α-Al2O3 (R-3c), Si on Al's site next to a vacancy of Al, charge +1, C3 symmetry, atom: the defect's Si, with 6 O as neighbours by PBEsol at r2SCAN's lattice (remark: the ground state's spin is unsure) → largest wavenumber from the one-atom partial Hessian (rest of the lattice frozen) 441 1/cm
3C-SiC (F-43m), B on Si's site next to N on C's site, 3C polytype, charge 0, C3v symmetry, atom: the defect's N, with 3 Si as neighbours by DFT-r2SCAN → largest wavenumber from the one-atom partial Hessian (rest of the lattice frozen) 708 1/cm, middle principal Einstein frequency of the atom with the rest of the lattice held fixed 706 1/cm, Einstein wavenumber along the softest principal axis (all other atoms fixed) 458 1/cm
ordered Hf₀.₅Zr₀.₅O₂ (Pc, No. 7), S_O, polar orthorhombic phase, Hf and Zr in alternate (001) planes, charge -1, at a 3-fold site of O, C1 symmetry, atom: the defect's S, with 2 Zr, 2 Hf and 5 O as neighbours by DFT-r2SCAN → largest wavenumber from the one-atom partial Hessian (rest of the lattice frozen) 490 1/cm, middle principal Einstein frequency of the atom with the rest of the lattice held fixed 376 1/cm, Einstein wavenumber along the softest principal axis (all other atoms fixed) 224 1/cm
alpha-Ge, nearest-neighbor Oᵢ–B_Ge pair, at the measured lattice, charge -1, C1 but nearly Cs symmetry, atom: the defect's B, with 1 O and 3 Ge as neighbours by DFT-r2SCAN → largest wavenumber from the one-atom partial Hessian (rest of the lattice frozen) 868 1/cm, middle principal Einstein frequency of the atom with the rest of the lattice held fixed 519 1/cm, Einstein wavenumber along the softest principal axis (all other atoms fixed) 471 1/cm
wurtzite AlN (P6₃mc, No. 186), nearest-neighbor Zn_Al–Si_Al pair, charge 0, C1 symmetry, atom: the defect's Si, with 4 N as neighbours by DFT-r2SCAN → largest wavenumber from the one-atom partial Hessian (rest of the lattice frozen) 587 1/cm, middle principal Einstein frequency of the atom with the rest of the lattice held fixed 541 1/cm, Einstein wavenumber along the softest principal axis (all other atoms fixed) 530 1/cm